Simulation summary

At the ωB97M-V with measured sublimation enthalpies level, the reaction Ni(EtCp)2(g) → Ni(s) + 2 cyclo[C(CHCH3)CHCHCHCH](g) + H2(g) (remark: this method missed its lab check) shows a ΔH(298 K) of reaction of 1.56 eV.